Calculated properties

Experimentally, CaO (Fm-3m) has a zone-centre TO phonon of 286 cm⁻¹ (cubic, infrared reflectance). Within PET-OMAD, harmonic, on a structure that the potential relaxed and DFT didn't, B1 CaO is found to have a TO phonon wavenumber at the Brillouin zone centre of 270 cm^-1.

tetragonal BiOI was studied in DFT (r2SCAN) (remark: the highest polar mode's), where its TO phonon wavenumber at the Brillouin zone centre equals 450 cm^-1.

Experimentally, CaSe (Fm-3m) has a zone-centre TO phonon of 168 cm⁻¹. rock-salt CaSe [Fm-3m] was studied in vdW-DF-cx, where its TO phonon wavenumber at the Brillouin zone centre equals 184 cm^-1.

Experiment gives EuSe (Fm-3m) a zone-centre TO phonon of 130 cm⁻¹ (cubic, 4.2 K, Raman scattering). rock-salt EuSe [Fm-3m] was studied in vdW-DF3-opt2, where its TO phonon wavenumber at the Brillouin zone centre equals 147 cm^-1.

Measurements on Sn (Fd-3m) find a zone-centre TO phonon of 197 cm⁻¹ (α, 300 K) and a zone-centre LO phonon of 6 THz, or 200 cm⁻¹ (α (diamond type)). α-Sn [Fd-3m] was studied in PET-MAD, harmonic, on a structure that the potential relaxed and DFT didn't, where its TO phonon wavenumber at the Brillouin zone centre equals 180 cm^-1 and its Γ-point LO phonon wavenumber equals 180 cm^-1.

scheelite-type BaWO4 was studied in RPBE (remark: the highest polar mode's), where its TO phonon wavenumber at the Brillouin zone centre equals 773 cm^-1.

Measurements on BaSe (Fm-3m) find a zone-centre TO phonon of 100 cm⁻¹. Within B3LYP, rock-salt BaSe is found to have a TO phonon wavenumber at the Brillouin zone centre of 98.0 cm^-1.

In the lab, LiF (Fm-3m) shows a zone-centre TO phonon of 305 cm⁻¹ (rock-salt, far-IR reflectance). Within MS2, cubic LiF [No. 225] is found to have a TO phonon wavenumber at the Brillouin zone centre of 304 cm^-1.

ZnCo2O4 [Fd-3m] was studied in HSE06+D3 (remark: the highest polar mode's), where its TO phonon wavenumber at the Brillouin zone centre equals 705 cm^-1.

orthorhombic YFeO3 [Pnma] was studied in revPBE (remark: the highest polar mode's), where its TO phonon wavenumber at the Brillouin zone centre equals 502 cm^-1.

Within r2SCAN+U, normal spinel ZnFe2O4 (remark: the highest polar mode's) is found to have a TO phonon wavenumber at the Brillouin zone centre of 523 cm^-1.

orthorhombic ZrSnS3 [No. 62] was studied in DFT-LDA (remark: the highest polar mode's), where its TO phonon wavenumber at the Brillouin zone centre equals 336 cm^-1.